Computed values

Task: estimate the DFT (r2SCAN) result for yttrium scandium oxide (YScO3) (R-3).
Answer: E_form -3.86 eV atom⁻¹

Task: estimate the DFT (PBEsol) result for InGa2AlO6 (R3) (-3% biaxial strain in the (0001) plane) (remark: doubtful).
Answer: mh* (harmonic average over directions) 2.574 m_e